DFT results

With r2SCAN meta-GGA, we obtain for a (0001) film of Pt2Cu (about 13 Å thick, with Ni for the outermost Pt) (remark: doubtful) a net magnetic moment μ of 0.24 μB per atom.
With WC, we obtain for Pb4SnS5(110) surface in C2/m (7.8-Å-thick slab) an E_vac − E_CBM of 3.51 eV.
With r²SCAN+rVV10, we obtain for Cs2Ni3S4(110) surface in Fmmm (7.6-Å-thick slab) an electron work function of 3.57 eV.
Calculations on YAgS2 in P2/m with N12 yield an average electron effective mass of 0.38 m_0.
Calculations on a neutral vacancy on the fluorine sublattice in CsClF2 in C2/m (supercell of 32 atoms) with PBE0 (remark: doubtful) yield a calculated largest eigenvalue gap in the neighborhood of the Fermi level of 4.128 eV.
Calculations on a neutral H interstitial in NiAs-type AlP in P63/mmc (48-atom cell) with r2SCAN meta-GGA yield a max. displacement of host atoms of 0.208 Å.
Calculations on the (110) surface of Pd2P in Cmc21 (7.9 Å film) with HSE06 hybrid DFT (remark: doubtful: the cells may differ in a second way, such as a distortion that only some of them made, so their differences needn't come from the stated change) yield an electron work function of 4.85 eV.
With PET-MAD-S 1.6+D3(BJ) (machine-learned potential), we obtain for ZrSe2Br2 in P-1 a B0 of 22 GPa.
With MACE-MPA-0 (machine-learned potential), we obtain for neutral antimony on the aluminum site (site 2 of 3) in In2Ga2Al3Sb7 in P1 (28-atom supercell, referenced to the pure elements) a formation enthalpy of 1.09 eV.
With HSE06 hybrid DFT, we obtain for a neutral indium self-interstitial in PdIn6 in P4/mmm (Pd-rich environment, 28 atoms per supercell) (remark: doubtful: it includes the strain energy of another functional's geometry) a formation enthalpy of 0.94 eV.
Calculations on the (100) surface of Bi2CuO4 (copper bismuth oxide) in I4/mmm (9.8-Å-thick slab) with DFT-LDA yield a mean density of states in a window of roughly ±0.2 eV centred on EF of 0.370 states/eV per atom.
Calculations on Be2HgZn3S6 in C2 with DFT (PBEsol) yield an average electron effective mass of 0.24 m_0.